Relaxed structures from a DFT study of the reaction Me-amd* → CH3NC(CH3)NCH2* + H* on Ru(10-15) precovered with 23.6 B per nm²

They can include metastable forms and reference structures, such as a clean host or a free molecule. Learned potentials proposed many of the starting structures, and made any amorphous part.

A slab (B32Ru80), relaxed in rev-vdW-DF2 with the first 40 atoms held:
112
Lattice="12.5651 0 0 -1.1695 10.7792 0 0 0 27.5" pbc="T T F"
Ru 6.883 0.747 6
Ru 6.591 3.442 6
Ru 6.299 6.136 6
Ru 6.006 8.831 6
Ru 0.308 0.034 6.134
Ru 0.016 2.728 6.134
Ru -0.276 5.423 6.134
Ru -0.569 8.118 6.134
Ru 4.544 1.856 6.803
Ru 4.252 4.551 6.803
Ru 3.96 7.246 6.803
Ru 3.667 9.941 6.803
Ru 10.535 1.143 6.937
Ru 10.242 3.838 6.937
Ru 9.95 6.533 6.937
Ru 9.657 9.227 6.937
Ru 2.498 0.271 7.607
Ru 2.205 2.966 7.607
Ru 1.913 5.661 7.607
Ru 1.621 8.355 7.607
Ru 8.196 2.252 7.741
Ru 7.903 4.947 7.741
Ru 7.611 7.642 7.741
Ru 7.318 10.337 7.741
Ru 0.159 1.381 8.41
Ru -0.134 4.075 8.41
Ru -0.426 6.77 8.41
Ru -0.718 9.465 8.41
Ru 6.149 0.667 8.544
Ru 5.857 3.362 8.544
Ru 5.564 6.057 8.544
Ru 5.272 8.752 8.544
Ru 10.385 2.49 9.214
Ru 10.092 5.185 9.214
Ru 9.8 7.88 9.214
Ru 9.508 10.574 9.214
Ru 3.81 1.777 9.348
Ru 3.518 4.471 9.348
Ru 3.225 7.166 9.348
Ru 2.933 9.861 9.348
Ru 8.303 0.931 9.996
Ru 7.463 8.954 9.991
Ru 1.762 0.189 10.116
Ru 1.429 2.91 10.089
Ru 8.037 3.622 10.051
Ru 1.179 5.54 10.105
Ru 7.784 6.315 10.097
Ru 0.883 8.316 10.092
Ru 5.951 1.978 10.848
Ru 5.765 4.684 10.797
Ru 5.391 7.377 10.841
Ru 5.098 10.08 10.787
Ru 11.937 1.283 10.935
Ru 11.397 6.714 10.94
Ru 11.095 9.373 10.927
Ru 11.707 3.946 10.967
Ru 3.933 0.399 11.59
Ru 3.577 3.062 11.588
Ru 3.334 5.88 11.575
Ru 3.026 8.551 11.584
Ru 8.719 10.532 11.626
Ru 9.637 2.421 11.693
Ru 9.369 5.068 11.787
Ru 9.213 7.819 11.821
Ru 1.078 6.947 12.25
Ru 1.495 1.514 12.407
Ru 0.698 9.61 12.429
Ru 6.819 8.863 12.522
Ru 7.646 0.684 12.599
B 5.263 3.737 12.621
Ru 1.315 4.3 12.558
B 11.834 5.415 12.566
B 5.217 5.666 12.575
Ru 7.341 3.436 12.769
Ru 7.238 6.239 12.935
B 4.961 9.647 12.954
Ru 11.821 2.494 13.318
Ru 10.723 10.594 13.333
B 9.956 1.173 13.458
B 8.667 9.599 13.472
B 2.647 2.811 13.565
Ru 4.605 7.442 13.556
B 2.96 0.715 13.663
Ru 11.643 7.627 13.742
B 5.947 0.326 13.904
Ru 4.728 2.035 13.876
B 2.196 5.955 13.859
B 8.255 7.965 13.851
Ru 3.887 4.688 14.032
B 2.534 7.719 14.02
Ru 3.083 9.841 13.973
B 9.822 8.599 14.131
B 8.478 2.045 14.249
B 10.002 2.737 14.245
Ru 10.707 4.843 14.244
B 0.315 5.568 14.187
B 9.656 6.926 14.22
B 6.888 1.689 14.301
B 5.691 5.771 14.346
B 8.732 3.836 14.393
B 8.711 5.521 14.364
B -0.372 9.661 14.431
B 1.092 0.727 14.507
B 0.221 3.872 14.524
B 7.181 4.751 14.547
B 1.095 8.688 14.547
B 1.066 7.015 14.566
B 1.225 2.446 14.773
B 1.148 10.333 14.778
B 2.964 2.892 15.221
B 5.672 4.253 15.249
B 4.425 3.355 15.708
